Computed values

Crystal & Symmetry & System & Functional & Remark & Formation energy per atom [eV per atom] \\
\hline
Ba2MnO6Ti & P4/mmm, #123 & - & GGA-PBE & not the ground state; doubtful: it includes the strain energy of another functional's geometry & -2.60 \\
Al2PAs & R3m & - & GGA-PBEsol & - & -0.49 \\
HfNi2Si2 & I4/mmm & - & SevenNet-0 (machine-learned potential) & - & -0.78 \\
Bi2GaTl & P4/mmm, #123 & - & PET-OMAD-S (machine-learned potential) & - & 0.05 \\
Br6CsNaPb2 & P4/mmm, #123 & - & PET-OMAD-S (machine-learned potential) & - & -1.24 \\
O6SnSr2Ti & P4/mmm, #123 & initialized in the P4mm phase & GGA-PBE & doubtful: it includes the strain energy of another functional's geometry & -2.63 \\
CoFeNiPt & Pmmm, #47 & - & vdW-DF-C09 & doubtful: it includes the strain energy of another functional's geometry & -0.11 \\
TaTe4Zr & P2/m, #10 & - & DFT-LDA & doubtful: it includes the strain energy of another functional's geometry & -0.59 \\
Fe3Mn3Sn2 & P-6m2, #187 & - & PET-OMat-S (machine-learned potential) & - & 0.07 \\
CoLa2S6Ti & Fm-3m, #225 & - & SevenNet-l3i5 (machine-learned potential) & - & -1.37 \\
BaSrHf2O6 & Cmmm & - & r²SCAN & doubtful: it includes the strain energy of another functional's geometry & -3.73 \\
AlAuBr2Cl2 & Cm, #8 & - & PBE+D3(BJ) & - & -0.92 \\
HfZrGe2O8 & Pm & - & SevenNet-l3i5 (machine-learned potential) & - & -2.43 \\
ordered Ta0.5Nb0.5N & Imm2, #44 & - & rSCAN & doubtful: it includes the strain energy of another functional's geometry & -1.39 \\
Al2B2O7Pb & R32, #155 & - & GGA-PBEsol & - & -2.53 \\
Al4As2PSb & Amm2, #38 & - & PBE+D3(BJ) & - & -0.32 \\
Ga6InP2Sb5 & R3m, #160 & - & DFT-LDA & - & -0.14 \\
ordered Ga0.5Al0.5N & Ima2, #46 & - & r²SCAN & doubtful: it includes the strain energy of another functional's geometry & -1.09 \\
PtSi2Zr & Pmma, #51 & - & r²SCAN & - & -0.69 \\
Ca2S3Si2Te3 & C2/m, #12 & - & PET-OMAD-S (machine-learned potential) & doubtful: it includes the strain energy of another functional's geometry & -0.79 \\
Y3Co2Ni7 & R-3m & - & GGA-PBE & - & -0.34 \\
Heusler AlCrFe2 & - & - & SevenNet-l3i5 (machine-learned potential) & - & -0.24 \\
Bi2InN3 & P-3m1, #164 & - & PET-OMat-S (machine-learned potential) & - & 0.60 \\
AlAs3GaIn & P3m1, #156 & - & GGA-PBE & - & -0.32 \\